Simulation summary

At the PET-OMat-S (machine-learned potential) level, Sn<sub>3</sub>Si in P3m1 shows a volume of 32.3 Å³/atom.